Simulation summary

r2SCAN run on a-InGaZnO₄ (cooling rate 270 K/ps), O atom (bonded to 1 In and 2 Ga; 3.68 Å from the defect) at an O vacancy (charge +2; the missing O was bonded to 1 In and 2 Zn; nearest metals Zn at 1.9 Å, Zn at 2.3 Å, In at 2.4 Å, Zn at 3.3 Å and In at 3.3 Å) (remark: such values missed their lab check; a learned potential made the glass) finished: nuclear quadrupole coupling constant C_Q of ¹⁷O = 4.71 MHz, EFG tensor asymmetry = 0.12